Formula, System, Method, Remark, Mean initial-state As 3d binding-energy shift (relative to the mean line inside the In0.5Ga0.5As) [eV], Lowest initial-state As 3d binding-energy shift (relative to the mean line inside the In0.5Ga0.5As) [eV], Highest initial-state As 3d binding-energy shift (relative to the mean line inside the In0.5Ga0.5As) [eV]
Al2O3 on As-terminated In0.5Ga0.5As(001), "model's 2 As atoms bonded to two Al, one Ga and one In in the In0.5Ga0.5As in a stack", PBEsol on HSE06 geometries, atoms' shifts narrowly missed their lab check; one small model of the interface; the alloy is an ordered stand-in, 0.03, -0.16, 0.22